DFT results

α-cristobalite SiO$_2$(101) slab bearing 4.9 single silanols (≡Si-OH) per square nanometer of surface, band of the antisymmetric C-H stretch of CH3 bonded to N (the higher in wavenumber of 2 such; 5 modes per cell) at the reacting site after the step Mg-O-H* + Hf(NMe2)4 → Mg-O-Hf(NMe2)3* + HNMe2 (earlier: MgCp2 binds at O-H and loses Cp as CpH, then H2O replaces the grafted group's Cp with OH, releasing CpH), slab model with a cell area of 1.6 nm²
functional: rev-vdW-DF2
remark: not checked against measurements; the product may have lower forms
infrared intensity (per cell, field normal to the surface): 22 km/mol